Calculated properties

r2SCAN gives amorphous SiO2/largely crystalline HfO2 with an oxide layer of 50% Ag and 50% V (remark: a learned potential made the glass) a shift in threshold voltage of -0.588 V, an increase in total thickness (Δd) of 2.763 Å and a ΔE per cation vs. crystalline oxide of -0.265 eV. r²SCAN+rVV10 predicts that monoclinic HfZrO4(001) [ferroelectric hafnia (100)] with a Nb(100) overlayer (remark: this method failed a lab check: work of separation) has an ideal work of separation of 2.41 J m-2. r²SCAN+rVV10 gives CsAu(110) with a CoSi(110) overlayer a shortest interfacial contact distance of 2.46 Å and an interface dipole of 2.07 eV. r²SCAN+rVV10 predicts that rhombohedral Ga2O3(0001) with a Cu(111) overlayer (remark: this method failed a lab check: work of separation) has an ideal work of separation of 1.28 J m-2. HSE06 + spin-orbit coupling gives MgS0.25Se0.75/GaAs0.1875Sb0.8125 on InP(110) an E_v(MgS0.25Se0.75) - E_v(GaAs0.1875Sb0.8125) of -2.785 eV, a computed E_g(MgS0.25Se0.75) of 3.614 eV and a computed E_g(GaAs0.1875Sb0.8125) of 0.625 eV. r²SCAN+rVV10 gives CsBr(110) with a RuB2(100) overlayer a shortest interfacial contact distance of 2.90 Å and an interface dipole of 2.00 eV. r²SCAN+rVV10 with HSE06 band edges gives the RbGeI3(110)/AgCoO2(10-14) heterointerface an E_v(RbGeI3) - E_v(AgCoO2) of 1.73 eV and an E_c(RbGeI3) - E_c(AgCoO2) of -0.71 eV. r²SCAN+rVV10 with HSE06 band edges predicts that the HgCdTe2(100) [zincblende (110)]/La2SiO5(010) heterointerface has an E_v(HgCdTe2) - E_v(La2SiO5) of 3.04 eV and an E_c(HgCdTe2) - E_c(La2SiO5) of -2.77 eV.